A free-standing (110) slab, 5.08 nm thick, of IrAl [Pm-3m] (at 300 K, for charge transport in the [001] direction in a slab of 24 atomic planes) was studied in r²SCAN (remark: not checked against measurements), where its width-normalised ballistic conductance for a chemical potential shift of -0.2 eV equals 23.9 G₀/nm, its width-normalised ballistic conductance for a chemical potential shift of -0.1 eV equals 24.5 G₀/nm, its width-normalised ballistic conductance for a chemical potential shift of +0.1 eV equals 24.9 G₀/nm and its width-normalised ballistic conductance for a chemical potential shift of +0.2 eV equals 28.3 G₀/nm.
Within rev-vdW-DF2, an ordered monolayer of the thiol C6H5F9S (R-SH → RS* + ½ H2, R = 1H,1H,2H,2H-perfluorohexyl) on clean cobalt (0001) surface (grafting density 3.81 molecules/nm², 2 per simulation cell) is found to have a number of gauche defects in the tails of 0 per cell, a mean number of surface anchoring bonds of 3 per molecule and an average S–Co bond length (molecule–surface) of 2.37 angstrom.